Calculated properties

Task: estimate the PBEsol on r2SCAN+rVV10 geometries result for the perovskite modification of BaZrO3 (biaxially strained (111) film, ε = -2%, space group P-1, pseudo-cubic frame with a ≤ b ≤ c) (remark: not checked against measurements; its symmetry isn't settled).
Answer: mean Born effective charge of O along a -2.94 e, mean Born effective charge of O along b -2.96 e and mean Born effective charge of O along c -2.96 e

Task: estimate the PBEsol on r2SCAN+rVV10 geometries result for a rutile-type TiO2–GeO2 superlattice with (100) interfaces (2 and 1 cation planes in turn, stress-free, space group Pnnm, the ideal rutile cell's axes) (remark: not checked against measurements).
Answer: mean Born effective charge of O along a -2.62 e, mean Born effective charge of O along b -2.61 e and mean Born effective charge of O along c -3.29 e

Task: estimate the PBEsol on r2SCAN+rVV10 geometries result for Mg-substituted anatase TiO2 with 1 Mg on the Ti sublattice and 1 vacancy on the O sublattice per 12 f.u. (most stable of the configurations tested, unstressed, P1 space group, axes in the ideal anatase setting with a ≤ b) (remark: not checked against measurements).
Answer: mean Born effective charge of O along a -3.11 e, mean Born effective charge of O along b -2.82 e and mean Born effective charge of O along c -2.72 e

Task: estimate the PBEsol on r2SCAN+rVV10 geometries result for a rutile-type TiO2–HfO2 superlattice with (110) interfaces (period: 2 + 2 cation planes, stress: 0, space group: P-1, axes: ideal rutile, a ≤ b) (remark: not checked against measurements).
Answer: mean Born effective charge of O along a -2.70 e, mean Born effective charge of O along b -2.69 e and mean Born effective charge of O along c -3.24 e

Q: What does PBEsol on r2SCAN+rVV10 geometries give for a NaCl-type MgO–BeO superlattice with (111) orientation (alternating 4 and 2 cation layers, stress-free, space group P1, pseudocubic axes with a ≤ b ≤ c) (remark: not checked against measurements; the rock-salt cell is partly reconstructed; functionals give different space groups)?
A: The mean Born effective charge of O along a is -1.90 e, the mean Born effective charge of O along b is -1.90 e and the mean Born effective charge of O along c is -1.94 e.

Q: What does PBEsol on r2SCAN+rVV10 geometries give for La/Al co-doped SrTiO3 perovskite (1 La replacing Sr and 1 Al replacing Ti per 4 f.u.) (lowest-energy ordering found, film strained -1% biaxially in the (001) plane, symmetry P2, pseudocubic axes chosen so that a ≤ b) (remark: not checked against measurements; for one orientation of the dopants)?
A: The mean Born effective charge of O along a is -2.91 e, the mean Born effective charge of O along b is -2.98 e and the mean Born effective charge of O along c is -2.94 e.

Q: What does PBEsol on r2SCAN+rVV10 geometries give for perovskite CaZrO3 ((111) film at -2% biaxial strain, space group P21/c, pseudocubic axes a ≤ b ≤ c) (remark: not checked against measurements)?
A: The mean Born effective charge of O along a is -2.69 e, the mean Born effective charge of O along b is -2.76 e and the mean Born effective charge of O along c is -2.76 e.

Q: What does PBEsol on r2SCAN+rVV10 geometries give for rock-salt MgO with 8 Ca for Mg in 16 formula units (one quasi-random cell, stress-free, space group P1, pseudocubic axes a ≤ b ≤ c) (remark: not checked against measurements)?
A: The mean Born effective charge of O along a is -2.20 e, the mean Born effective charge of O along b is -2.21 e and the mean Born effective charge of O along c is -2.21 e.